DFT-r2SCAN predicts that Sn₂Pb₃BeTe₆ (C2/m, No. 12) has a ρ of 7.051 g/cc, a mean NN distance of 2.932 Å, a unit-cell edge length a of 19.69 Å, a b lattice parameter of 4.537 Å, a cell parameter along the c axis of 9.072 Å and a β (conventional cell) of 108.3 deg. AM05 predicts that Al₆Fe₃Mn (Amm2, No. 38) has a D(E) averaged from about 0.4 eV below to about 0.4 eV above E_F of 0.800 states/eV per atom, a spin polarization ratio near the Fermi energy of -37.74 % and a highest spin magnetic moment among all atomic sites of 1.497 μB. DFT-r2SCAN gives Ga5N2As3 (R3m) (at 9 GPa) (remark: without LO-TO splitting) a highest Γ-point phonon frequency of 661 1/cm. DFT-r2SCAN gives MgGeP₂O₈ (C2/m, No. 12) (remark: doubtful) a direction-averaged hole mass m_h (harmonic mean) of 1.852 m₀. DFT-PBEsol gives Mg2CdHgZnTe5 (Cm) a ρ of 5.431 g/cc, a mean NN distance of 2.729 Å, a unit-cell edge length a of 14.95 Å, a b lattice parameter of 4.515 Å, a cell parameter along the c axis of 11.07 Å and a β (conventional cell) of 119.4 deg. DFT-HSE06 predicts that CuTaHf (P4/nmm, No. 129) has a D(E) averaged from about 0.2 eV below to about 0.2 eV above E_F of 0.835 states/eV per atom. GAM gives Ag₂Pd₃Ni₅ (C2, No. 5) a net spin moment of 0.42 μB per atom. optB88-vdW gives Ga₂InPSb₂ (I4̄m2, No. 119) (with the lattice vectors of InGa₂PAs₂) (remark: doubtful: the gap is so narrow that the bands may be crossed or inverted) a calculated lowest direct band-gap energy E_dir of 0.182 eV. DFT-r2SCAN gives ordered In₀.₂Ga₀.₈P (R3m, No. 160) (+2% [0001] uniaxial strain) an ε_s of 12.0. DFT-HSE06 predicts that Ag3Au (P63/mmc) has a calculated energy gap of 0.00 eV. SevenNet-l3i5 (machine-learned potential) predicts that HfSc₂N₃ (I4/mmm, No. 139) (remark: without LO-TO splitting) has a highest Γ-point phonon frequency of 544 1/cm. PET-OMat-S (machine-learned potential) gives V₂ZrTiN₄ (P3m1, No. 156) a C44 of 98.10 GPa and a Poisson's ratio (Hill) of 0.334. DFT-PBEsol predicts that NbS (P6̄m2, No. 187) ((101̄0) biaxial strain, ε = -1%) has a D(E) averaged from about 0.2 eV below to about 0.2 eV above E_F of 0.588 states/eV per atom, a mean carrier speed at the Fermi energy of 5.866 10⁵ m/s, an energy difference ΔE with respect to the unstrained lattice of 3.734 meV per atom and an average in-plane stress (tensile positive) of -3.778 GPa. optPBE-vdW gives CuCd₅ (P3̄m1, No. 164) an average volume per atom of 21.3 Å³/atom. DFT-HSE06 predicts that BiSn₂Cd₂As₃ (C2, No. 5) has an average volume per atom of 30.5 Å³/atom. DFT-PBEsol predicts that Ti2MoAl5 (Pmmm) has a lowest zone-center optical phonon frequency (negative if imaginary) of 156.2 1/cm.